Computed values

Q: What does PBEsol on HSE06 geometries give for Nb on Hf's site next to a vacancy of O in monoclinic HfO2 in P21/c (charge -3, spin 1, on the O site with 3 Hf at a mean 2.08 Å, about C1 symmetry, nucleus: Nb with 4 O at 2.10 to 2.24 Å and 1 Hf at 2.78 Å, part of the defect and with the most spin) (remark: not checked against measurements; the ground state is unsure)?
A: The quadrupole coupling eQVzz/h of ⁹³Nb is -66.1 MHz.